Calculations on KNiZr2F11 (P-1) with PBE+U yield an average volume per atom of 15.1 A^3/atom. With PBEsol, we obtain for monoclinic Nb7V (No. 10) (+0.8% axial strain in the [010] direction) an average volume per atom of 17.0 A^3/atom. Calculations on CsCl-type ZrRh with PET-OMat-S (machine-learned potential) yield a single-crystal elastic constant C11 of 110.8 GPa, a single-crystal elastic constant C12 of 182.7 GPa and a single-crystal elastic constant C44 of 38.80 GPa. With r2SCAN, we obtain for a sheet of HfSn3Se6S2 (+0.75% biaxial strain in its plane) a CBM effective mass of 0.30 m_e. Calculations on monoclinic Ni2GeSi (No. 11) with PBEsol yield a minimum first-shell distance around Ge of 2.328 Å and a first-shell Ge bond distance (max.) of 2.772 Å. Calculations on rhombohedral BaSc2SnO6 (No. 155) (16 GPa) with PBEsol yield a lattice parameter a of 5.535 Å, a unit cell dimension c of 13.54 Å, a density of 6.128 g/cm3, an average nearest-neighbor distance of 2.017 Å, a minimum first-shell distance around O of 1.965 Å and a first-shell O bond distance (max.) of 2.127 Å. Calculations on rhombohedral Li2MnV3O8 (No. 160) with r2SCAN yield a calculated band gap Eg of 0.51 eV. With PBE, we obtain for alpha-quartz germanium oxide (No. 154) a CBM effective mass of 0.42 m_e.